the third transition state in the aqueous cleavage of the Si-O bond of Si(NHSiH3)2(OH)-OSiH3 (a cluster model of silicon oxynitride) by HF with H3O⁺, 3 further explicit waters, etchant at 1 mol/L, its parts already together, associative path; at this point: Si-O forms; ωB97M-V/SMD//B3LYP-D4; Si–O(leaving group) Wiberg bond index: 0.67; IAO partial charge of the central Si: 1.85 e; intrinsic atomic orbital (IAO) charge of the departing oxygen: -1.02 e; Wiberg index for the partially formed Si-O bond: 0.09
bare (110) face of tungsten, reaction MoOCl4 → MoOCl3* + Cl* at a full inhibitor layer of trimethoxy(propyl)silane (bound by Si(nPr)(OMe)3 → SiC5H13O2* + CH2O* + ½ H2; 2.0 per nm²), 1.48 nm² cell; optB88-vdW//r2SCAN+rVV10 (remark: not checked against measurements; the inhibitors move aside, over an unknown barrier); E_TS relative to the separated reactants: -2.25 eV
indium gallium oxide (amorphous, 1 In per 5 Ga), In atom (bonded to 5 O; to 6 O without the defect; 3.08 Å from the defect) at interstitial H (charge +1; as a hydroxyl; nearest metals Ga at 2.3 Å, Ga at 2.4 Å, Ga at 2.5 Å, In at 3.1 Å and In at 3.2 Å); HSE06 on r2SCAN geometries (remark: such values missed their lab check, which had only other elements; a learned potential made the glass); ¹¹⁵In quadrupolar coupling constant C_Q: -373 MHz
thermal ALD of NiSi2 on Si-terminated NiSi2(111) from NiCp(NO), then SiH2I2, doses: 10 Pa for 2 s then 100 Pa for 10 s, with 5 s purges; a mean-field microkinetic model on RPBE//rev-vdW-DF2 (worse than guessing on published processes) (remark: this model missed its lab check; growth from the precursor alone may be false; the model has no sink for the precursor's carbon, so any that stays limits growth; some by-products' volatility is assumed; saturation is unsure, as dense layers rebuild the surface; no growth of NiSi2; that may be false, as this functional puts deposition too far uphill); net Ni growth per cycle at 100 °C: 0.00 atoms/nm²; net Si growth per cycle at 100 °C: 0.00 atoms/nm²
transition state in the aqueous cleavage of the Ge-Ge bond of GeH2(GeH3)-GeH3 (a cluster model of germanium) by HF with H3O⁺, 3 further explicit waters, etchant at 1 mol/L, its parts already together, direct path with no adduct; at this point: Ge-F forms, Ge-Ge breaks and 3 H transfers; ωB97M-V/SMD//B3LYP-D4; Wiberg bond index of the Ge–Ge bond to the leaving group: 0.15; IAO partial charge of the central Ge: 0.67 e; intrinsic atomic orbital (IAO) charge of the departing germanium: -0.22 e; Wiberg index for the partially formed Ge-F bond: 0.49
H at the Σ9 (221)[1-10] symmetric tilt grain boundary in fcc Rh, interstitial, 4.62 solute atoms per nm²; PBEsol + Landauer transport (remark: the same calculation in r2SCAN missed its lab check on pure metals' clean boundaries; may not be converged); Δγ_GB (specific resistance change from the clean GB): 0.005 fΩ m²; RA product: 0.412 fΩ m²; mean electron reflectivity: 48.0 %; Landauer conductance per unit area: 1.166 ×10¹⁵ S/m²
monoclinic P21/c ZrO2 doped with 6.25% Si on the cation sites, clamped to the polar phase's (111) plane at -2% biaxial strain, in its own lowest orientation, one quasi-random Zr30Si2O64 cell; r2SCAN+rVV10 (remark: the monoclinic phase is strongly distorted); effective number of nearest neighbors of Si: 4.0; mean bond length of silicon atoms: 1.667 Å; effective number of nearest neighbors of Zr: 6.2; mean bond length of zirconium atoms: 2.120 Å; effective number of nearest neighbors of O: 2.9; mean bond length of oxygen atoms: 2.068 Å
interstitial O in loosely packed, low-density amorphous InGaZnO4 (5.24 g/cm³), at a site where it rests at charge 0 as a peroxide ion, with O bonded to Ga at 1.93 Å, In at 2.28 Å, and O bonded to Zn at 1.96 Å, In at 2.22 Å, Fermi level at the conduction band minimum, against ½O2; HSE06 (remark: a learned potential made the glass; not checked against measurements, and a related check on crystals missed; a single hole may be bound too weakly; one site in one model; a lower form of another sort isn't counted); formation energy of the defect in the -1 charge state: 0.56 eV
H-terminated Si(111) with one H per top-layer Si atom, etch step (*Si)GeF3 + F2(g) → *SiF + GeF4(g) (F2 breaking the last Ge-Si back bond), 1.15 nm² cell; ωB97M-V//r2SCAN+rVV10 (remark: not checked against measurements); ΔE_r from isolated reactants to desorbed products: -6.36 eV
β-Si3N4(0001) with 6.0 NH2 and 6.0 NH per nm², etch step (*N)2(*NH)SiBr + HF(g) + H2O(g) → (*N)2(*NH)SiF + HBr(g) + H2O(g) (HF replacing Br, with H2O as the proton's relay), 1.50 nm² cell; HSE06-D3(BJ)//r2SCAN+rVV10; calculated energy gap E_g of the thin slab with its surface states prior to the reaction: 4.42 eV; position of the slab's highest filled level prior to reaction, with the vacuum level set to zero: -5.16 eV; pre-reaction lowest unoccupied energy level of the slab with respect to vacuum: -0.74 eV; calculated electronic gap of the thin product slab (surface states included, no gas-phase products present): 4.37 eV; E_HOMO − E_vac of the slab (after the step, any gaseous product desorbed): -5.14 eV; slab LUMO energy vs. vacuum after reaction, with any gas-phase product removed: -0.77 eV
reactant complex of the gas-phase oxidative addition Ir(C2H4)Cp + HCl → IrH(C2H4)CpCl, singlet; ωB97X-D3(BJ); S − ΣS(free reactants) at 298 K, 1 bar: -137.7 J/(mol K); overall charge on the first reactant's atoms by Hirshfeld (stockholder) partitioning: -0.21 e
dehydrated a-SiO2 (strained, exposed Si sites, 1.4 free OH nm⁻²), C atom (in C7H6O; bonded to H, O and C, and to O of the surface) of reacted benzaldehyde (inserted into a surface Si-O bond), coverage 0.69 per nm²; HSE06 ΔSCF on r2SCAN+rVV10 geometries (remark: its lab check passed, but had no case like this; one small patch, and a learned potential made the glass; the surface is metastable, as it has a lower form; other products may be lower); C 1s binding energy (referenced to the vacuum level of the adsorbate-free surface, calibrated to one measured line): 293.94 eV
isolated system of one neutral neon atom and one neutral cobalt atom, lowest electronic state found, relative to the separate atoms; scalar-relativistic LDA (remark: not checked against measurements); interaction energy ΔE_int at 0.15 Å: 9265.4 eV; interaction energy ΔE_int at 0.2 Å: 5256.0 eV; interaction energy ΔE_int at 0.25 Å: 3287.2 eV; interaction energy ΔE_int at 0.3 Å: 2215.6 eV; interaction energy ΔE_int at 0.35 Å: 1518.3 eV; interaction energy ΔE_int at 0.4 Å: 1038.6 eV
Ni atom adsorbed on divacancy-defective free-standing graphene; RPBE on r2SCAN+rVV10 geometries (remark: the same calculation in r2SCAN+rVV10 missed its lab check); binding energy at the most stable site, relative to the free atom (positive = bound): 4.96 eV; energy relative to an adatom on the pristine sheet at its deepest site: -4.21 eV
bare (111) face of copper, reaction HfCp(NMe2)3 → C11H22HfN3* + H* (by C-H scission; HfCp(NMe2)3 = (cyclopentadienyl)tris(dimethylamido)hafnium) at a full inhibitor layer of benzenethiol (bound by PhSH → C6H5S* + ½ H2; 5.4 per nm²), less one molecule per cell,, 1.48 nm² cell, gas at 10 Pa; transition-state theory on optB88-vdW//r2SCAN+rVV10 (remark: not checked against measurements; a higher saddle may lie on the way; a surface atom is drawn up, over an unknown barrier; an unconfirmed saddle; with estimated vibrations); Arrhenius activation energy of the surface reaction starting from the adsorbed state at 250 °C: 2.60 eV; log10 k_fwd (k_fwd in s⁻¹, adsorbed reactant) at 250 °C: -12.4; log10 of the reaction probability at 250 °C: -24.2
aqueous cleavage of the Ga-O bond of Ga(OH)2(H2O)-OSn(OH)3 (a cluster model of an oxide of In, Ga, Zn or Sn, such as IGZO or ITO) by F⁻, 3 further explicit waters, etchant at 1 mol/L, a path on which the metal first binds the new group; r2SCAN-D4/SMD//B3LYP-D4 (remark: this method missed its lab check; includes the metal's uptake of water; the metal may hold too few waters; forms with a further bridge, which can be much lower, were left out); reactant-complex free energy at 25 °C, referenced to the free reactants: -77.8 kJ/mol; Gibbs free energy of the first transition state (Ga-F bond formation and H transfer) relative to the separated reactants at 25 °C: -64.1 kJ/mol; ΔG of the intermediate vs. separated reactants (bond intact, new ligand other than H2O on the metal, 25 °C): -94.1 kJ/mol; Gibbs free energy change ΔG on going from the separated reactants to the second TS (Ga–O scission) at 25 °C: -70.3 kJ/mol; relative free energy of the product complex (PC) at 25 °C, with the sum of the isolated reactants set to zero: -72.6 kJ/mol
CH2CC/Ru(0001) adsorption system; rev-vdW-DF2 (remark: this method missed its lab check); formation energy w.r.t. CH4(g) + H2(g): 2.99 eV
Ge(111), with one H on each top Ge atom, etch step (*Ge)3GeF + HF(g) + H2O(g) → (*Ge)2GeF2 + *GeH + H2O(g) (HF breaking the Ge-Ge back bond, with H2O as the proton's relay), 1.25 nm² cell; RPBE//r2SCAN+rVV10 (remark: r2SCAN+rVV10 missed its lab check on barriers); activation energy from the adsorbed state: 2.59 eV; TS energy relative to isolated reactants: 2.15 eV; E(TS) − E(adsorbed products): 1.44 eV
one He atom on free-standing graphene with a six-atom hole (one ring) whose 6 rim atoms each carry one H; transition-state theory on r2SCAN+rVV10 (remark: not checked against measurements; rough, by a factor of ten or more; no tunnelling); per-pore rate of crossing the membrane barrier as log₁₀(r/s⁻¹), from the free gas at 25 °C and 1 bar: -0.5; log10(prefactor/s⁻¹) for single-pore barrier crossing from the gas (p = 1 bar, T = 25 °C): 6.5; per-pore rate of crossing the membrane barrier as log₁₀(r/s⁻¹), from the free gas at 400 °C and 1 bar: 3.7; log10(prefactor/s⁻¹) for single-pore barrier crossing from the gas (p = 1 bar, T = 400 °C): 6.8
freestanding (001)-oriented Hf0.5Zr0.5O2 thin film 6 cation layers thick, cut from the ferroelectric orthorhombic Pca2_1 phase, polar axis c, Hf and Zr in alternate planes, with 1 × (O replaced by N on the positive face and H⁺ added on the negative face) per 26 Å² cell; r2SCAN+rVV10 (remark: not checked against measurements); cation sublattice layer spacing L1–L2 (L1 at the positive face of the polarization P): 2.447 Å; cation sublattice layer spacing L2–L3 (L1 at the positive face of the polarization P): 2.555 Å; cation sublattice layer spacing L3–L4 (L1 at the positive face of the polarization P): 2.526 Å; cation sublattice layer spacing L4–L5 (L1 at the positive face of the polarization P): 2.544 Å; cation sublattice layer spacing L5–L6 (L1 at the positive face of the polarization P): 2.500 Å
zincblende gallium(III) phosphide, P vacancy (V_P), in its lowest form at each charge; r²SCAN (remark: not checked against measurements); relaxation volume for q = -1, E_F at the VBM: -20.3 Å3; relaxation volume of the defect with charge -1, electron chemical potential at the CBM: -17.2 Å3; lowest (most negative or least positive) strain derivative of the formation energy among defect orientations, (001) biaxial tension, charge state -1, Fermi level at the valence band maximum: 31 meV/%; upper bound over defect orientations of the formation energy change per unit tensile biaxial strain in the (001) plane, charge -1, Fermi level at VBM: 320 meV/%; dE_f/dε for uniaxial stress ∥ [110] (ε > 0 in tension, q = -1, E_F = E_VBM, min. over orientations): 15 meV/%; formation energy change per unit tensile strain under [110] uniaxial stress, highest value over orientations, q = -1, E_F at the valence band maximum: 157 meV/%
a-HfO2 (6.7 OH/nm²), reaction O-H* + Hf(NO3)4 → O-Hf(NO3)3* + HNO3, 1.19 nm² cell; rev-vdW-DF2//r2SCAN+rVV10 (remark: r2SCAN+rVV10 missed its lab check on barriers; one patch of a glass that a learned potential made); E_TS relative to the separated reactants: -1.14 eV
crystalline InGaZnO4 (R3m) at a substitutional Ta doping level of 1.4×10²¹/cm³ (Ga-site fraction 11.1%), crystal with Ga and Zn in separate layers, periodic array of neutral dopants, at the undoped r2SCAN lattice, no spin-orbit coupling; LAK on r2SCAN geometries (remark: the same calculation in HSE06 missed its lab check); calculated band gap change of the undoped host at the same electron concentration in a jellium background: 0.033 eV; absorption-edge upshift ΔE (undoped host + jellium, same electron concentration n): 1.894 eV; optical effective mass of the undoped host with the same number of electrons added in a jellium background: 0.623 m₀; unscreened free-carrier plasma energy of the undoped crystal with as many electrons and a uniform neutralising background: 2.46 eV
acid hydrolysis of the Si–O bond in the SiO2 cluster model Si(OH)3-OSi(OH)3 by aqueous H3O⁺, 3 further explicit waters, etchant at 1 mol/L, associative path; PBE0-D3(BJ)/SMD//B3LYP-D4 (remark: this method missed its lab check; the change with temperature is unreliable; probably too high, as the hydronium must stay beside the bond); lg(k/s⁻¹) per bond from Eyring theory at 80 °C and c(etchant) = 1 mol/L: -2.1; lg(k/s⁻¹) per bond from Eyring theory at 160 °C and c(etchant) = 1 mol/L: -1.3